compound; space group; functional; rigidity modulus [GPa]; modulus of elasticity in tension [GPa]
monoclinic CuGeO3; P2_1/c, no. 14; r2SCAN+U+rVV10; 74; 197